Cs₂AgTaSe₄ (space group Fddd, orthorhombic)
functional: r2SCAN+rVV10
Cs-site Vzz: 1.87 ×10²¹ V/m²
asymmetry parameter of the electric field gradient at Cs: 0.29
absolute value of eQV_zz/h at the cesium nucleus: 0.155 MHz
highest nuclear quadrupole resonance frequency of cesium: 0.033 MHz
Ag-site Vzz: -4.56 ×10²¹ V/m²
asymmetry parameter of the electric field gradient at Ag: 0.21

Sr₇Sn₃N₂ (space group Cmmm, orthorhombic)
functional: r2SCAN
N-site Vzz: 0.99 ×10²¹ V/m²
asymmetry parameter of the electric field gradient at N: 0.29
absolute value of eQV_zz/h at the nitrogen nucleus: 0.488 MHz
highest nuclear quadrupole resonance frequency of nitrogen: 0.401 MHz

Cs₂GaTiI₆ (space group Immm, orthorhombic)
functional: r2SCAN+U+rVV10
Cs-site Vzz: -0.52 ×10²¹ V/m²
asymmetry parameter of the electric field gradient at Cs: 0.52
absolute value of eQV_zz/h at the cesium nucleus: 0.043 MHz
highest nuclear quadrupole resonance frequency of cesium: 0.009 MHz
Ga-site Vzz: -0.25 ×10²¹ V/m²
asymmetry parameter of the electric field gradient at Ga: 0.18

YPdSi3 (space group I4mm)
functional: r2SCAN
Y-site Vzz: 0.53 ×10²¹ V/m²
asymmetry parameter of the electric field gradient at Y: 0.00
Pd-site Vzz: -1.65 ×10²¹ V/m²
asymmetry parameter of the electric field gradient at Pd: 0.00
absolute value of eQV_zz/h at the palladium nucleus: 26.4 MHz
highest nuclear quadrupole resonance frequency of palladium: 7.92 MHz

Ca₂PdPt₂ (space group C2/c, monoclinic)
functional: r2SCAN
Ca-site Vzz: 2.09 ×10²¹ V/m²
asymmetry parameter of the electric field gradient at Ca: 0.66
absolute value of eQV_zz/h at the calcium nucleus: 2.06 MHz
highest nuclear quadrupole resonance frequency of calcium: 0.421 MHz
Pd-site Vzz: -6.82 ×10²¹ V/m²
asymmetry parameter of the electric field gradient at Pd: 0.34

BEL (space group C2/c, monoclinic)
functional: r2SCAN
La-site Vzz: 17.0 ×10²¹ V/m²
asymmetry parameter of the electric field gradient at La: 0.69
absolute value of eQV_zz/h at the lanthanum nucleus: 84.7 MHz
highest nuclear quadrupole resonance frequency of lanthanum: 17.2 MHz
Be-site Vzz: -0.30 ×10²¹ V/m²
asymmetry parameter of the electric field gradient at Be: 0.34

Sc₃V₂Si₃ (space group P6₃/mcm, hexagonal)
functional: r2SCAN
Sc-site Vzz: -1.52 ×10²¹ V/m²
asymmetry parameter of the electric field gradient at Sc: 0.13
absolute value of eQV_zz/h at the scandium nucleus: 8.08 MHz
highest nuclear quadrupole resonance frequency of scandium: 1.73 MHz
V-site Vzz: -2.97 ×10²¹ V/m²
asymmetry parameter of the electric field gradient at V: 0.08

V₄Mo₄Cr (space group I4/mmm, tetragonal)
functional: r2SCAN
V-site Vzz: -0.05 ×10²¹ V/m²
asymmetry parameter of the electric field gradient at V: 0.67
absolute value of eQV_zz/h at the vanadium nucleus: 0.067 MHz
highest nuclear quadrupole resonance frequency of vanadium: 0.014 MHz
Cr-site Vzz: 0.98 ×10²¹ V/m²
asymmetry parameter of the electric field gradient at Cr: 0.00

Ba₂Sr₄Sb₃O₂ (space group I4/mmm, tetragonal)
functional: r2SCAN+rVV10
Ba-site Vzz: -10.2 ×10²¹ V/m²
asymmetry parameter of the electric field gradient at Ba: 0.00
absolute value of eQV_zz/h at the barium nucleus: 58.2 MHz
highest nuclear quadrupole resonance frequency of barium: 29.1 MHz
Sr-site Vzz: -7.85 ×10²¹ V/m²
asymmetry parameter of the electric field gradient at Sr: 0.24

BaAuZnGa₂ (space group I-4m2, tetragonal)
functional: r2SCAN
Ba-site Vzz: 0.39 ×10²¹ V/m²
asymmetry parameter of the electric field gradient at Ba: 0.00
absolute value of eQV_zz/h at the barium nucleus: 2.20 MHz
highest nuclear quadrupole resonance frequency of barium: 1.10 MHz
Zn-site Vzz: -0.99 ×10²¹ V/m²
asymmetry parameter of the electric field gradient at Zn: 0.00

Sr₂Ag₆Ga₃ (space group R-3c, rhombohedral)
functional: r2SCAN
Ga-site Vzz: -3.34 ×10²¹ V/m²
asymmetry parameter of the electric field gradient at Ga: 0.62
absolute value of eQV_zz/h at the gallium nucleus: 13.8 MHz
highest nuclear quadrupole resonance frequency of gallium: 7.32 MHz

LaGaSe2 (space group C2)
functional: r2SCAN+rVV10
La-site Vzz: 2.30 ×10²¹ V/m²
asymmetry parameter of the electric field gradient at La: 0.18
absolute value of eQV_zz/h at the lanthanum nucleus: 11.5 MHz
highest nuclear quadrupole resonance frequency of lanthanum: 2.45 MHz
Ga-site Vzz: -7.65 ×10²¹ V/m²
asymmetry parameter of the electric field gradient at Ga: 0.42

SrPd2InSn (space group P4/nmm)
functional: r2SCAN
Sr-site Vzz: 1.34 ×10²¹ V/m²
asymmetry parameter of the electric field gradient at Sr: 0.00
absolute value of eQV_zz/h at the strontium nucleus: 9.92 MHz
highest nuclear quadrupole resonance frequency of strontium: 1.65 MHz
In-site Vzz: -1.57 ×10²¹ V/m²
asymmetry parameter of the electric field gradient at In: 0.00

Mg2RhSi3 (space group P63/mmc)
functional: r2SCAN
Rh-site Vzz: 7.38 ×10²¹ V/m²
asymmetry parameter of the electric field gradient at Rh: 0.00
Si-site Vzz: -3.87 ×10²¹ V/m²
asymmetry parameter of the electric field gradient at Si: 0.64

W5Sb4 (space group I4/m)
functional: r2SCAN
Sb-site Vzz: -18.8 ×10²¹ V/m²
asymmetry parameter of the electric field gradient at Sb: 0.76
absolute value of eQV_zz/h at the antimony nucleus: 246 MHz
highest nuclear quadrupole resonance frequency of antimony: 67.8 MHz

GdCBr (space group C2/m, monoclinic)
functional: r2SCAN+rVV10
Gd-site Vzz: -12.9 ×10²¹ V/m²
asymmetry parameter of the electric field gradient at Gd: 0.15
absolute value of eQV_zz/h at the gadolinium nucleus: 397 MHz
highest nuclear quadrupole resonance frequency of gadolinium: 199 MHz
C-site Vzz: -4.79 ×10²¹ V/m²
asymmetry parameter of the electric field gradient at C: 0.09